DFT results

Within HSE06 with spin-orbit coupling, MgBaNaKI6 (Cc, monoclinic) is found to have a spin splitting at the conduction edge in HSE06 of 0.000 meV, a linear coefficient of the conduction edge's spin splitting in HSE06 of 0.02 eV Å, a share of Rashba's pattern in the conduction edge's spins in HSE06 of 0.00 %, a valley splitting of the valence edge in HSE06 of 0.000 meV and an excess of the least direct gap over the band gap with spin-orbit coupling in HSE06 of 0.03 eV. the indium ruthenium oxide InRuO3 (P31c, trigonal) was studied in r²SCAN, where its density equals 7.51 g/cm³, its energy above competing phases equals 150 meV/atom, its cohesive energy equals 4.76 eV/atom and its states at Fermi level equals 0.05 per eV per atom.